Simulation summary

Q: What does sX-LDA give for a (010) slab of CuSnBiTe3 in P2_1/m, no. 11 (8.5 Å film)?
A: The calculated band gap is 1.31 eV.

Q: What does DFT (PBEsol) give for CuSnSbSe3 in P2_1/m, no. 11 (remark: doubtful: the gap is so narrow that the bands may be inverted)?
A: The mean electron mass is 0.21 electron masses.